Simulation summary

| compound | system | theory | remark | Si 2p3/2 core-level binding energy (CLBE, from the surface's pre-adsorption vacuum level, aligned to one measured peak) [eV] | ΔE_B(Si 2p3/2) relative to the substrate line [eV] |
|---|---|---|---|---|---|
| Si(100)-(2×1) with the dangling bond of every dimer atom saturated by one H | surface Si atom (bonded to 3 Si, and to Cu of the adsorbate; 0.1 Å below the adsorbate-free surface's top heavy atom) beside the adsorbed product of the step Si-H* + Cu(dmap)2 → Si-Cu(dmap)* + Hdmap (dmap = 1-dimethylamino-2-propoxo), coverage 0.85 × 10¹⁴ cm⁻² | HSE06 ΔSCF on r2SCAN+rVV10 geometries | its lab check passed, but had no case like this; the product may have lower forms | 103.74 | -0.17 |